Computed values

HSE06 on r2SCAN geometries gives a Ga atom (neighbours O at 1.84, 1.86 and 1.96 Å; H at 1.58 Å; nearest metal In at 2.80 Å; 1.58 Å from the defect) at an O vacancy holding two H (charge 0; as two H on metals; the missing O was bonded to 2 In and 1 Ga; nearest metals Ga at 1.8 Å, In at 2.3 Å, In at 2.4 Å, Ga at 3.2 Å and Ga at 3.4 Å) in a-InGaZnO4 (low density, 5.24 g/cc) (remark: such values missed their lab check; a learned potential made the glass) a C_Q(⁷¹Ga) of 25.4 MHz and an electric field gradient asymmetry parameter of 0.11.